Crystal  Symmetry  System  Theory  Remark  Workfunction [eV]  measured
CrTe  -  (10-10) film, about 10 Å thick  DFT-PBEsol  -  4.56  -
Ti-Nb-Cu compound TiNbCu₄  Amm2  (110) surface, 3.8 Å thick  DFT-PBEsol  -  3.90  -
titanium palladium germanide TiPdGe  P-62m  (10-10) surface, 15.4 Å thick  DFT-PBEsol  -  4.33  -
Ta-Ti-Ru compound TaTiRu₂  P4/mmm  (110) surface, 4.3 Å thick  DFT-PBE  -  4.44  -
TaSiAs(100) slab  P4/nmm  7.0 Å thick  DFT (LDA)  -  4.73  -
palladium bismuth antimonide PdBiSb  P-1  (001) surface, 6.3 Å thick  DFT-PBE  -  3.89  -
MnP-type platinum monogermanide(001) slab  Pnma  12.2 Å thick  DFT-PBEsol  -  4.65  -
La-Ni-Zn compound LaNiZn  P-62m  (10-10) surface, 6.3 Å thick  DFT-PBE  -  2.72  -
LiBC₅  -  film, in (010) orientation,, t_film ≈ 12 Å, surface ∥ parent {10-10}_hex, Si replacing the outermost C  DFT (LDA)  -  4.05  -
Sc-Ga compound ScGa  Pm-3m  (110) surface, 14.2 Å thick  DFT-PBE  -  3.79  -
yttrium monochloride  R-3m  2D sheet, 2L  DFT (LDA)  -  4.89  -
ZrTiN2  P4/mmm  (110) surface, 8.8 Å film  DFT-PBEsol  -  2.38  -
Mo3ReS5Te3  Cm  sheet, 2 layers  rev-vdW-DF2  doubtful  4.86  -
Y2Pd2Pb  P4/mbm  (100) surface, 7.7 Å film  DFT-r2SCAN  -  3.18  -
MoSiC₂(11-20) slab  P6₃mc  6.1 Å thick  DFT-r2SCAN  -  4.77  -
CaGa  Cmcm  (100) surface, 3.9 Å film  DFT-PBEsol  -  2.34  -
TiAl2  -  (010) film, about 12 Å thick, with Si for the outermost Al  DFT-PBEsol  -  3.97  -
hafnium vanadium oxide HfVO₄  -  film, in (010) orientation,, t_film ≈ 13 Å, surface ∥ parent {110}_tet, S replacing the outermost O  DFT-PBEsol  -  5.43  -
tungsten phosphide  -  film, in (100) orientation,, ca. 11 Å thick  DFT-PBE  -  4.91  -
titanium monosilicide  -  film, in (110) orientation,, ca. 7 Å thick  DFT (LDA)  -  4.67  -
half-Heusler MgCuSn(110) slab  -  11.0 Å thick  DFT (LDA)  -  4.46  -
aluminum antimonide  -  Si(Sb) in a sheet, 1 of 18 replaced  DFT-PBEsol  doubtful  4.20  -
β-tin nitride(0001) slab  P6₃/m  8.7 Å thick  PBE+D3  -  5.71  -
HfTiN2  Pmmn  (010) surface, 6.6 Å film  DFT (LDA)  -  2.68  -
2-manganese tetraphosphide(010) slab  P-1  10.8 Å thick  PBE+U  doubtful  5.32  -
Ag-Cu-Sn compound AgCuSn  I4/mmm  (001) surface, 18.9 Å thick  DFT (LDA)  -  4.72  -
Ni-Ga compound Ni₃Ga₄  C2/m  (110) surface, 10.9 Å thick  WC  -  4.35  -
TiNb2Al9  C2/m  (100) surface, 20.4 Å film  DFT-PBE  -  4.37  -
GaN  R-3m  (11-20) surface, 4.7 Å film  PBE+D3(BJ)  -  4.12  GaN (P63mc): work function = 4.1 eV
Ir-Cu-Al compound IrCuAl₄  I422  (100) surface, 9.1 Å thick  DFT-PBE  -  4.23  -
titanium tin selenide TiSnSe₄  -  Bi(Se) (next to 1 Sn and 2 Ti) in a sheet, doped with 4.17% bismuth  DFT-PBE  doubtful  5.29  -
Pd3P  -  (010) film, about 7 Å thick, with Au for the outermost Pd  DFT-PBEsol  -  5.11  -